DFT results

## BiSbSe3, sheet
DFT-PBE results
hole mass (harmonic mean over directions): 0.995 m_e

## Sn2SiGeO8 (Immm)
DFT-r2SCAN results
hole mass (harmonic mean over directions): 1.427 m_e

## ZnMgO2 (R-3m), biaxially strained by -2% in the (0001) plane
WC results
hole mass (harmonic mean over directions): 1.046 m_e

## MnLaPO (P4/nmm), P = 4 GPa
SCAN results
remark: doubtful
hole mass (harmonic mean over directions): 0.649 m_e

## NbTaY2O8 (P2), P = 8 GPa
GLLB-SC results
hole mass (harmonic mean over directions): 2.083 m_e

## Si3Ge7 (R3m)
SCAN results
hole mass (harmonic mean over directions): 0.107 m_e

## GeHf5N8 (Pm)
DFT-PBE results
remark: doubtful
hole mass (harmonic mean over directions): 1.630 m_e

## SnGeSi4 (C222)
DFT (LDA) results
hole mass (harmonic mean over directions): 0.159 m_e

## ZnCa3F8 (Cmmm), biaxially strained by -3.6% in the (100) plane
DFT-PBE results
remark: doubtful
hole mass (harmonic mean over directions): 3.995 m_e

## arsenic pentoxide (As2O5) (Fdd2)
DFT (LDA) results
remark: doubtful
hole mass (harmonic mean over directions): 2.222 m_e

## Zn3CaO4 (Pm)
revPBE+D3(BJ) results
hole mass (harmonic mean over directions): 0.772 m_e

## CdCaF4 (R-3m), biaxially strained by +2.25% in the (10-10) plane
DFT (LDA) results
remark: doubtful
hole mass (harmonic mean over directions): 3.659 m_e